DFT results

| Formula | Symmetry | System | Method | Electron work function [eV] |
|---|---|---|---|---|
| Zr2NbSe6 | - | nanosheet | r2SCAN | 5.18 |
| RhPt2Cu8 | #12 | (100) face, t_film = 12.7 Å | vdW-DF-C09 | 5.13 |
| La2Rh2Pd | #127 | (101) face, t_film = 12.0 Å | HSE06 | 2.67 |
| Nb | - | (111) thin film, thickness ~11 Å, W replacing the outermost Nb atoms | PBEsol | 5.04 |